Q: What does HSE06 give for the point defect Nᵢ in 4H-carborundum [P6₃mc, No. 186] (4H polytype, charge 0, spin 1/2, about Cs symmetry, nucleus: Si with 1 N at 1.71 Å and 3 C at 1.84 to 1.91 Å, 2.52 Å from the atom with the most spin, mean of 2 alike)?
A: The atomic spin population (Voronoi partitioning) is 0.023 electrons, the atomic s spin population ρs (PAW sphere) is 0.008 electrons, the spin-up minus spin-down p occupation in the atom's PAW sphere is 0.009 electrons and the d contribution to the site's PAW-sphere spin magnetisation is 0.008 electrons.

Task: estimate the detailed balance with unit sticking on RPBE//rev-vdW-DF2 result for IrCl(CO)₃ adspecies on the Si-terminated (011) surface of IrSi (cell axes b < a < c) (remark: the same calculation in rev-vdW-DF2 missed its lab check on binding energies; some starts fell apart, so it may be short-lived).
Answer: desorption rate constant at 200 °C, log10(k/s⁻¹) 1.9, desorption rate constant at 300 °C, log10(k/s⁻¹) 4.7 and desorption rate constant at 400 °C, log10(k/s⁻¹) 6.6

Q: What does LAK on r2SCAN geometries give for SiGe (F-43m) with P replacing 0.926% of the Si atoms (2.2×10²⁰ cm⁻³) (ordered alloy supercell, periodic charge-neutral doping, pristine r2SCAN lattice constants, SOC not included) (remark: not checked against measurements)?
A: The electron–dopant scattering potential (rms matrix element × cell volume) for states 0.38 Å⁻¹ apart and 0.00 eV from the band edge is 31 eV Å³.

Q: What does r2SCAN give for Co on Ti sites of the (011) twin boundary in the C54 polymorph of TiSi₂ (solute density 0.88 per nm², axis labels chosen so that a < b < c) (remark: the solute's site lies off the boundary plane)?
A: The minimum Co-Si distance is 2.41 Å, the net atomic charge of the Co solute from Bader analysis is -0.21 e and the GB expansion along the plane normal, referenced to the clean GB is -0.02 Å.

Task: estimate the rev-vdW-DF2 result for the polar AbA BcB configuration of parallel bilayer MoS₂ (strain: +4% biaxial, stacking order: bottom → top, anions: uppercase) (remark: not checked against measurements; sensitive to the choice of valence shells).
Answer: interlayer distance between facing atomic planes 2.958 Å

Task: estimate the PBE0-D3(BJ) result for gaseous WMeCl5.
Answer: interatomic distance between the central tungsten atom and the carbon atom of the ligand 2.144 Å, d_min(W-Cl), central atom to ligand 2.264 Å, upper end of the range of central W to ligand Cl distances 2.345 Å, central W atomic charge from intrinsic atomic orbitals 1.39 e and Q_Bader of the central W 2.49 e

Task: estimate the LAK on r2SCAN geometries result for an O atom (bonded to 3 In at 2.09 to 2.21 Å) in In₂O₃ with an amorphous structure (melt-quench model no. 3, without defects) (remark: such values missed their lab check; a learned potential made the glass).
Answer: C_Q(¹⁷O) 6.05 MHz

Task: estimate the harmonic transition-state theory on optB88-vdW//rev-vdW-DF2 result for dissociation of adsorbed CH₃NCH₂ into CH₂NCH₂* and H* on Si-terminated NiSi₂(111) (remark: the same calculation in rev-vdW-DF2 missed its lab check on barriers).
Answer: log10 kf(200 °C) in s⁻¹ 4.8, log10 kf(300 °C) in s⁻¹ 6.1, log10 kf(400 °C) in s⁻¹ 7.0, lg(k_rev/s⁻¹) at 300 °C, site-normalised, unit coverages 8.2 and base-10 logarithm of the reactive sticking coefficient at 300 °C -0.1

Q: What does scalar-relativistic CCSD(T) give for an isolated pair of neutral P and Ba atoms (lowest electronic state found, spin-unrestricted) (remark: unlike r2SCAN's)?
A: The excess of α over β electrons at an interatomic distance of 0.35 Å is 3 and the excess of α over β electrons at an interatomic distance of 1 Å is 1.

Q: What does HSE06 on r2SCAN+rVV10 geometries give for layered hexagonal AlN co-doped with 16.7 cat% Ca and 16.7 cat% Hf, held flat (σ = 0, single SQS configuration, Al₃₂Ca₈Hf₈N₄₈) (remark: not checked against measurements)?
A: The energy relative to the wurtzite-type (B4) structure is 158.0 meV per formula unit.

Q: What does DD-r2SCAN give for a vacancy of Ga in zinc-blende GaP [F-43m] (in its lowest form at each charge) (remark: not checked against measurements)?
A: The lowest eigenvalue of the elastic dipole tensor in charge state -1, with the Fermi level at the VBM (positive for lattice expansion) is -6.4 eV, the second-largest principal value of the elastic dipole tensor Pij at q = -1 with the Fermi level at the valence band edge (positive sign for expansion) is -6.3 eV and the largest principal value of the elastic dipole tensor in charge state -1 with the Fermi level at the VBM (positive for lattice expansion) is -1.0 eV.

Q: What does r2SCAN with half a core hole give for an O atom (neighbours Ga at 1.89 Å (which has 5 O), In at 2.08 Å (6 O), In at 2.20 Å (6 O)) in amorphous InGaZnO4 of low density (5.53 g/cm³) (defect-free, quenched sample 1, 1 eV broadening, energy scale calibrated to ZnO's measured peak) (remark: such values missed their lab check; a learned potential made the glass)?
A: The X-ray absorption onset E_onset at the O K edge (0.25 Mb criterion) is 531.10 eV, the center of mass of the O K-edge XAS spectrum between 528 and 548 eV is 538.53 eV, the location of the 1st of 4 maxima in the O K-edge absorption cross-section is 533.0 eV, the energy of the 2nd of 4 maxima in the oxygen K-edge X-ray absorption spectrum is 534.6 eV, the oxygen K-edge NEXAFS peak position (3rd peak out of 4) is 540.1 eV and the O K-edge XAS peak position (4th of 4 peaks) is 543.8 eV.